formula  space group  system  functional  remark  result
Ga4Sb3As7  No. 146  on the lattice of Ga4Al3As7  revTPSS  -  density of states within about 0.4 eV of the Fermi level 0.366 states/eV per atom
C10H4P2S2  P21/c  -  r2SCAN+D3(BJ)  doubtful: the k-mesh, or the interpolation on it, may be too coarse  density of states within about 0.4 eV of the Fermi level 0.112 states/eV per atom
GaIn2As3  No. 12  at 1 GPa  DFT (r2SCAN)  -  density of states within about 0.4 eV of the Fermi level 0.288 states/eV per atom
V2Re2Se5Te3  P3m1  -  TM  -  density of states within about 0.4 eV of the Fermi level 0.628 states/eV per atom; spin polarisation near the Fermi level -4.94 %
Ga3Au3S3Te2Se  No. 8  -  vdW-DF3-opt2  -  density of states within about 0.4 eV of the Fermi level 0.259 states/eV per atom
Pb2SnHg3As3Sb3  No. 8  -  hybrid DFT (HSE06)  -  density of states within about 0.4 eV of the Fermi level 0.107 states/eV per atom
RuKO3  No. 221  -  AM05  -  density of states within about 0.4 eV of the Fermi level 0.767 states/eV per atom
Mg3HfTi2Ag6  Cmmm  +2% uniaxial strain along [100]  DFT (PBEsol)  -  density of states within about 0.4 eV of the Fermi level 0.712 states/eV per atom; spin polarisation near the Fermi level 6.21 %; largest spin moment on one atom 0.813 μB; energy relative to the unstrained cell 1.382 meV/atom; uniaxial stress, positive in tension 1.512 GPa
Ga4B2P5Sb  No. 156  -  hybrid DFT (HSE06)  -  density of states within about 0.4 eV of the Fermi level 0.076 states/eV per atom
Cr4Al11  P-1  -  SOGGA  doubtful: the cell's symmetry or starting geometry may have kept it from a lower structure  density of states within about 0.4 eV of the Fermi level 0.575 states/eV per atom; spin polarisation near the Fermi level -12.15 %; largest spin moment on one atom 1.363 μB
Pt2Mo2Se5Te3  No. 156  -  hybrid DFT (HSE06)  -  density of states within about 0.4 eV of the Fermi level 0.298 states/eV per atom
MnBPb  P21/m  spins up-up-down-down  DFT (PBEsol)  -  density of states within about 0.4 eV of the Fermi level 0.787 states/eV per atom; largest spin moment on one atom 2.044 μB; energy relative to the parallel start 69.61 meV per Mn atom
Ti3Te4  No. 176  -  DFT (LDA)  -  density of states within about 0.4 eV of the Fermi level 0.644 states/eV per atom; shear modulus (Hill average) 39.15 GPa; Young's modulus (Hill average) 95.12 GPa; elastic constant C11 93.32 GPa; elastic constant C12 32.19 GPa; elastic constant C13 36.01 GPa
Ge13C  I-4m2  -  BEEF-vdW  -  density of states within about 0.4 eV of the Fermi level 0.089 states/eV per atom
Pt9ScMg2  No. 166  -  DFT (r2SCAN)  -  density of states within about 0.4 eV of the Fermi level 0.606 states/eV per atom
MoZrTi2Se8  No. 12  -  DFT (r2SCAN)  -  density of states within about 0.4 eV of the Fermi level 0.307 states/eV per atom; spin polarisation near the Fermi level 51.33 %; largest spin moment on one atom 1.603 μB
MgMnRu2  R-3m  -  hybrid DFT (HSE06)  -  density of states within about 0.4 eV of the Fermi level 0.625 states/eV per atom; spin polarisation near the Fermi level -25.55 %; largest spin moment on one atom 3.780 μB
Ga6Zn6Fe  No. 12  -  TPSS  -  density of states within about 0.4 eV of the Fermi level 0.418 states/eV per atom; spin polarisation near the Fermi level -20.01 %; largest spin moment on one atom 1.249 μB
InFe2Ti  No. 123  spins up-down-up-down  AM05  -  density of states within about 0.4 eV of the Fermi level 1.114 states/eV per atom; largest spin moment on one atom 0.563 μB
Cr4TiHf  No. 51  -3% uniaxial strain along [100]  DFT (PBEsol)  -  density of states within about 0.4 eV of the Fermi level 0.702 states/eV per atom; energy relative to the unstrained cell 7.677 meV/atom; uniaxial stress, positive in tension -5.889 GPa
NiVSi  No. 62  -2% biaxial strain in the (010) plane  DFT (r2SCAN)  -  density of states within about 0.4 eV of the Fermi level 0.748 states/eV per atom; energy relative to the unstrained cell 7.555 meV/atom; mean in-plane stress, positive in tension -5.228 GPa
Sc3As2Te  P63/mmc  -  DFT (PBEsol)  -  density of states within about 0.4 eV of the Fermi level 0.300 states/eV per atom
GaZnNi4Hf2  No. 149  -  DFT (r2SCAN)  -  density of states within about 0.4 eV of the Fermi level 0.557 states/eV per atom; energy relative to the P-3m1 order -0.184 meV/atom
Ti2VSi3C6  No. 156  +2% uniaxial strain along [11-20], other dimensions held  optB88-vdW  -  density of states within about 0.4 eV of the Fermi level 0.320 states/eV per atom
Cu9PtIr2Ni3  No. 8  -  HISS  -  density of states within about 0.4 eV of the Fermi level 0.250 states/eV per atom; spin polarisation near the Fermi level -12.67 %; largest spin moment on one atom 1.199 μB
MnAcTeO6  No. 149  -  DFT (r2SCAN)  doubtful: the average over energy may be far from the value at the Fermi level itself, and can even change the other way  density of states within about 0.4 eV of the Fermi level 0.274 states/eV per atom
Pt6Rh2CoSc3  No. 12  -1.2% biaxial strain in the (001) plane  DFT (PBEsol)  -  density of states within about 0.4 eV of the Fermi level 0.843 states/eV per atom; spin polarisation near the Fermi level -16.89 %; largest spin moment on one atom 1.410 μB; energy relative to the unstrained cell 6.331 meV/atom; mean in-plane stress, positive in tension -5.832 GPa
Ni7Co2MoW2  No. 12  -  DFT (r2SCAN)  -  density of states within about 0.4 eV of the Fermi level 0.945 states/eV per atom
Ni2PdFe2Mn  No. 47  at 3 GPa  DFT (r2SCAN)  -  density of states within about 0.4 eV of the Fermi level 0.612 states/eV per atom; largest spin moment on one atom 3.508 μB
Mn3NP  No. 63  spins alternating (100) planes  DFT (r2SCAN)  -  density of states within about 0.4 eV of the Fermi level 0.382 states/eV per atom; largest spin moment on one atom 3.486 μB; energy relative to the ferromagnetic start -184.6 meV per Mn atom
Ti2Rh2Co2ZnAl  P-4m2  -  DFT (LDA)  -  density of states within about 0.4 eV of the Fermi level 0.626 states/eV per atom
Nb2TaSiGe  No. 26  -  DFT (PBEsol)  -  density of states within about 0.4 eV of the Fermi level 0.549 states/eV per atom